First-principles data

Task: estimate the r2SCAN result for MgCd4Ge2Te4Se3 (space group P3m1, trigonal).
Answer: volume per atom 29.9 Å^3/atom